Computed values

scalar-relativistic ωB97M-V gives the Re + Os system (two neutral atoms in free space) (lowest electronic state found, classical scattering, repulsive part of the potential, vs. center-of-mass energy) (remark: not checked against measurements) a σ_m at 100 eV of 5.09 Å², a σ_m at 300 eV of 3.54 Å², a σ_m at 1000 eV of 2.17 Å² and a σ_m at 3000 eV of 1.29 Å².

scalar-relativistic LDA gives an isolated pair of neutral Lu atoms (lowest electronic state found, classical scattering by the repulsive part of the potential, by centre-of-mass energy) (remark: not checked against measurements) a σ_m at 100 eV of 5.00 Å², a σ_m at 300 eV of 3.34 Å², a σ_m at 1000 eV of 2.04 Å² and a σ_m at 3000 eV of 1.22 Å².